DFT results

V3GaC (space group Pm-3m), on the lattice of Ti3GaC | GGA-PBEsol | C44: 36.44 GPa | largest local spin magnetic moment μ_spin: 0.595 Bohr magnetons | Poisson's ratio νH in the Hill approximation: 0.326 | longitudinal sound speed in the polycrystalline material: 5.485 km s⁻¹ | transverse acoustic velocity vT in polycrystalline form: 2.787 km s⁻¹ | Debye temperature derived from elastic moduli: 386.1 K
COS (carbonyl sulphide) (space group R3m), (10-10)-plane biaxial strain: +1% | rVV10 | strain energy per atom: 0.283 meV/atom | ⟨σ∥⟩ (tension positive): 0.218 GPa